Computed values

crystal, symmetry, case, functional, calculated minimum direct band gap [eV]
pyrite-type PbO2, No. 205, "(110) slab, 5.7-Å-thick slab", r2SCAN meta-GGA, 0.401